Computed values

Compound	Symmetry	System	Method	Remark	Result
monoclinic HfO2	P21/c	Ca_Hf–Ta_Hf, charge state -1	DFT (r2SCAN)	such values missed their lab check, which had only other elements	initial-state ΔBE(Hf 4f) vs. defect-free crystal (single atom at r = 3.6 Å from defect center) -0.40 eV; initial-state ΔEB(Hf 4f), defective minus perfect crystal, for a single atom 4.4 Å from the defect centre (lower signed value of 2 site types there) -0.37 eV; Hf 4f BE(defective) − BE(pristine), initial state only, single atom, higher-valued of 2 kinds of site at 4.4 Å from the defect centre -0.25 eV; initial-state ΔBE(Hf 4f) vs. defect-free crystal (single atom at r = 4.5 Å from defect center) -0.06 eV
ordered Hf0.5Zr0.5O2	Pc	Ga_Hf–V_O, ferroelectric orthorhombic phase with alternating (001) planes of Hf and Zr, q = -3, at the O site neighboring 2 Hf at 2.04–2.14 Å and 1 Zr at 2.17 Å	DFT (r2SCAN)	such values missed their lab check, which had only other elements; the frozen core may make Hf's shifts 10 to 20% too large	initial-state ΔBE(Hf 4f) vs. defect-free crystal (single atom at r = 2.8 Å from defect center) -0.64 eV; initial-state ΔBE(Hf 4f) vs. defect-free crystal (single atom at r = 4.0 Å from defect center) -0.63 eV